1. orthorhombic YNi₂Zn [Pmma], palladium dopant on a nickel site (11-fold site), 6.25% Pd doping: DFT-HSE06 N(E) within ~0.4 eV of EF 0.473 states/eV per atom
2. tetragonal MnCuIn₂ [P4/mmm]: AM05 N(E) within ~0.4 eV of EF 0.451 states/eV per atom, spin polarization near EF -32.47 %, maximum spin magnetic moment on a single atom 3.003 Bohr magnetons, mixing enthalpy with respect to P4/mmm MnIn and P4/mmm CuIn -34.91 meV/atom
3. rhombohedral Mg₂WMoO₆ [R3], zinc dopant on a magnesium site (site 1 of 2), 1/8 substitution: optB88-vdW+U N(E) within ~0.4 eV of EF 0.335 states/eV per atom, spin polarization near EF -77.29 %, net spin magnetisation per cell 7.973 Bohr magnetons, maximum spin magnetic moment on a single atom 2.502 Bohr magnetons
4. monoclinic ZrTiSe₄ [P2/m], bismuth dopant on a selenium site (next to 2 Ti and 1 Zr), 6.25% Bi doping: vdW-DF3-opt2 N(E) within ~0.4 eV of EF 0.401 states/eV per atom
5. monoclinic Zr₇C₃N₄ [C2/m]: DFT (LDA) N(E) within ~0.4 eV of EF 0.263 states/eV per atom
6. Ti4Cu3Al [P4mm], neutral Ti vacancy (site 4 of 4), 32-atom cell: HSE12s N(E) within ~0.4 eV of EF 0.414 states/eV per atom
7. rhombohedral Ti₅Al₂CN₂ [R-3m]: DFT-r2SCAN N(E) within ~0.4 eV of EF 0.427 states/eV per atom
8. rhombohedral Bi₄As₃ [R-3m], magnesium dopant on a bismuth site (3-fold site), 1/16 substitution: DFT-r2SCAN (remark: doubtful) N(E) within ~0.4 eV of EF 0.473 states/eV per atom